Q: What does transition-state theory on RPBE with PBEsol's prefactor give for Ru adatom on Ru(0001) at a B step with a triangular microfacet and Co at every third edge site (remark: the same calculation in r2SCAN+rVV10 missed its lab check on barriers; functionals disagree on its spin; the added element's arrangement is assumed)?
A: The single-path rate of adatom descent at the step via the hopping mechanism at 25 °C is 240 s⁻¹, the single-path rate of adatom descent at the step via the hopping mechanism at 100 °C is 25000 s⁻¹, the single-path rate of adatom descent at the step via the hopping mechanism at 250 °C is 4.9e+06 s⁻¹ and the single-path rate of adatom descent at the step via the hopping mechanism at 400 °C is 9.1e+07 s⁻¹.

Q: What does transition-state theory on RPBE with PBEsol's prefactor give for one adsorbed Rh atom at a B-type step (triangular microfacet) of Rh(111) with an alternating Rh–In step edge (remark: the same calculation in r2SCAN+rVV10 missed its lab check on barriers; the adatom is metastable, as it's lower once it enters or rearranges the surface; the added element's arrangement is assumed)?
A: The single-path rate of adatom descent at the step via the hopping mechanism at 25 °C is 0.066 s⁻¹, the single-path rate of adatom descent at the step via the hopping mechanism at 100 °C is 33 s⁻¹, the single-path rate of adatom descent at the step via the hopping mechanism at 250 °C is 39000 s⁻¹ and the single-path rate of adatom descent at the step via the hopping mechanism at 400 °C is 2e+06 s⁻¹.